DFT results

According to r2SCAN+rVV10, BuNH2 adsorbed on β-Si3N4(0001) with 6.0 NH2 and 6.0 NH per nm² (intact molecule, surface coverage 0.67 nm^-2) has a shortest nonbonded distance from adsorbate H to surface N of 2.48 Å.
At the LAK + Landauer transport level, the Σ3 (11 11 -1)/(115)[1-10] asymmetric tilt grain boundary in fcc Al (remark: the same calculation in r2SCAN missed its lab check) shows a specific resistance of 0.249 fΩ m², a mean electron reflection probability (incident from the (11 11 -1) grain) of 23.5 %, a mean electron reflection probability (incident from the (115) grain) of 27.8 % and a Landauer conductance per area of 1.029 ×10¹⁵ S/m².
At the PBEsol ΔSCF on r2SCAN geometries level, interstitial B in monoclinic HfO2 in P21/c (charge -1, atom: Hf with 7 O at 2.12 to 2.27 Å and 1 B at 2.31 Å, 2.3 Å from the defect) (remark: such values missed their lab check, which had only other elements; the frozen core may make Hf's shifts 10 to 20% too large; less sure, as charge may have moved towards the hole) shows a core-level Hf 4f binding-energy shift (relative to the perfect crystal) of -1.04 eV.
At the HSE06 on r2SCAN geometries level, a Zn atom (bonded to 4 O; 2.63 Å from the defect) at interstitial H (charge -1; as H on metal; nearest metals In at 1.9 Å, Ga at 2.0 Å, Zn at 2.6 Å, Ga at 3.1 Å and Zn at 3.4 Å) in amorphous InGaZnO₄ (a-InGaZnO₄) (remark: such values missed their lab check; a learned potential made the glass; usually not the lowest form at this charge) shows a quadrupole coupling C_Q of ⁶⁷Zn of 17.9 MHz.
At the HSE06 ΔSCF on r2SCAN geometries level, an O-on-S substitution in 2H-molybdenum disulfide (2H polytype, at the measured lattice, charge 0, atom: S with 3 Mo at 2.39 to 2.40 Å, 4.1 Å from the defect) (remark: such values missed their lab check, which had only other elements) shows a core-level S 2p binding-energy shift (relative to the perfect crystal) of 0.07 eV.
According to B2GP-PLYP-D3(BJ)//ωB97X-D3(BJ), the gas-phase dissociative electron attachment e⁻ + Zn(NHtBu)2 → Zn(NHtBu) + NHtBu⁻ (remark: not checked against measurements) has a thermochemical threshold energy at 0 K of 2.70 eV.
According to r2SCAN, 4H-SiC (P63mc) with As on 2.78% of the Si sites (1.3×10²¹ cm⁻³) (periodic array of neutral dopants, site beside 4 C (quasi-cubic), at the undoped r2SCAN lattice, site symmetry 3m, no spin-orbit coupling) (remark: not checked against measurements; another form is close in energy, and other methods may prefer it) has a Fermi level above the conduction band edge (undoped host with as many electrons in rigid bands) of 0.378 eV and a density of states at the Fermi level (undoped host with as many electrons in rigid bands) of 7.7e+21 per eV per cm³.
At the LDA level, wz-ZnO with a cation-site Sr concentration of 33.3% (unstressed, one Zn₃₂Sr₁₆O₄₈ SQS, uniform polarity inversion across the flat-layer hexagonal state) (remark: the same calculation in r2SCAN+rVV10 missed its lab check; real films switch at far lower fields) shows an intrinsic coercive field from the path's steepest slope (forward) of 19.0 MV/cm and an intrinsic coercive field from the path's steepest slope (backward) of 21.1 MV/cm.
At the HSE06 level, a Pd interstitial defect in B4 zinc oxide (remark: a lower state may be missing; less sure for a partly filled d or f shell; the host's gap may be too narrow; this method missed its lab check) shows a transition level above valence band (+2/+1) of 0.88 eV, a transition level below conduction band (+2/+1) of 1.66 eV, a transition level above valence band (+1/0) of 1.73 eV and a transition level below conduction band (+1/0) of 0.81 eV.
At the r2SCAN level, an O interstitial defect in ruthenium (Ru) in P6₃/mmc, no. 194 (lowest-energy site, O coordinated by 4 Ru) shows a shortest O-Ru distance of 1.88 Å and a distance of O from the nearest ideal Ru site of 1.49 Å.
According to r2SCAN+rVV10, one CO2 molecule in organosilicate glass (SiCOH) with CH2 as a quarter of its bridges (modelled as Si32C16O48H32) (at one cell's bottleneck, in a ring of 8 Si and 8 O atoms, centred 2.13 Å from the nearest atom of the undisturbed glass, closest contact O to H 2.10 Å, at the transition state) (remark: the glass is a bond-switching model) has a Bader charge of the molecule of -0.04 e, a longest bond length in the molecule of 1.170 Å, a largest displacement of an atom of the glass of 0.62 Å and a strain energy of the glass of 0.16 eV.
According to DD-RSH-CAM + a hydrogenic model with r2SCAN's band mass, a Cu-on-Ge substitution in Ge₄Se₃S in P1̄, no. 2 (chemically ordered alloy, 2i lattice site, coordination shell of 1 S and 2 Se with mean radius 2.53 Å) (remark: less sure for a partly filled d or f shell; this method missed its lab check) has a transition level above valence band (0/-1) of 0.04 eV and a transition level below conduction band (0/-1) of 1.37 eV.
According to harmonic transition-state theory on optB88-vdW//rev-vdW-DF2, the reaction MoCp2Cl2* + Si(CH3)3* → MoCp2Cl* + SiCl(CH3)3* on Mo(110) (remark: the same calculation in rev-vdW-DF2 missed its lab check on barriers; the barrier may be far too high, as the path may not begin at the reactant's lowest pose) has a log10 of the forward rate constant in s⁻¹ (200 °C, per site at unit coverages) of -16.5, a log10 of the forward rate constant in s⁻¹ (300 °C, per site at unit coverages) of -11.2, a log10 of the forward rate constant in s⁻¹ (400 °C, per site at unit coverages) of -7.6 and a log10 of the backward rate constant in s⁻¹ (300 °C, per site at unit coverages) of -26.6.
At the r2SCAN level, complex of one Sc atom on an Si site and one Si vacancy in scandium monosilicide (ScSi) in Cmcm, no. 63 (remark: not checked against measurements; uses lower magnetic states in which it wasn't relaxed) shows a migration volume (along b) of 12.8 Å³, a Vineyard attempt frequency (along b) of 39 THz and a magnitude of the saddle's imaginary frequency (along b) of 3.7 THz.
According to r2SCAN, a Hf atom (bonded to 1 H at 1.95 Å, 5 O at 2.01 to 2.50 Å and 1 N at 2.52 Å; bonded to the added H; 2.6 Å into the monoclinic HfO2(010) from the electrode's outer plane) at H on O's site (1.8 Å into the monoclinic HfO2(010) from the electrode's outer plane) in a stack of HfO₂ (monoclinic, (010) orientation) between TiN(001) electrode layers (remark: one small model of the interface; the stack has a lower, rebuilt form) has a Bader charge of Hf (ground state) of 2.61 e and a gain of electrons on the atom with a core hole (in the bands within about 1 eV of the Fermi level) of 0.64.
At the ωB97M-V//ωB97X-D3(BJ) level, the gas-phase dissociative ionization e⁻ + AlF3(thf) → AlF3⁺ + THF + 2 e⁻ (thf: tetrahydrofuran) (remark: not checked against measurements) shows a thermochemical threshold energy at 0 K of 15.83 eV.